[r2SCAN] potassium manganese chloride (P4/mbm, #127) (remark: not the ground state): heat of formation = -1.9 eV atom⁻¹; vs lab value: KMnCl3 (phase not stated): formation enthalpy = -223.4 kcal/mol (298 K, solution calorimetry)
[PET-OMat-S (machine-learned potential)] MgLa2Zn3 (P4/mmm) (remark: doubtful: it relaxed to a cell whose proportions differ from the given one's by over 8%): average volume per atom = 24 Å³/atom
[r2SCAN] BeCd3TeSe3 (R3m, #160): hole effective mass m_h* harmonically averaged over directions = 0.360 m_0, polycrystalline shear modulus in the Voigt-Reuss-Hill approximation = 20.02 GPa, polycrystalline Young's modulus (Hill) = 53.44 GPa, energy relative to the composition-weighted average of BeCd3Se4 and BeCd3Te4 in their P-43m forms = 13.67 meV/atom, Poisson's ratio (Hill) = 0.335, longitudinal wave speed c_L in a polycrystal = 3.840 km/s
[MACE-MPA-0 (machine-learned potential)] In3P2As (Cc, #9) (remark: without LO-TO splitting): highest phonon wavenumber at q = 0 (without LO–TO splitting) = 313 cm⁻¹